DFT results

GGA-PBEsol gives Pb2ZrNbO6 (space group R3m, no. 160) a density of states within about 0.2 eV of the Fermi level of 0.396 states/eV per atom. PBEsol+D3(BJ) gives Sn4Se5S3 (space group Cm) (remark: doubtful) a hole mass (harmonic mean over directions) of 0.675 m_e. GGA-PBEsol gives B3AlP3As (space group Amm2, no. 38) (pressure: 1.5 GPa) a computed band gap of 0.00 eV. GGA-PBEsol predicts that CoCu7 (space group Fm-3m, no. 225) (remark: not the ground state) has an elastic constant C44 of 98.63 GPa, a largest spin moment on one atom of 1.017 μB, a Poisson's ratio (Hill average) of 0.337, a longitudinal speed of sound in a polycrystal of 5.235 km/s, a transverse speed of sound in a polycrystal of 2.594 km/s and an elastic Debye temperature of 387.6 K.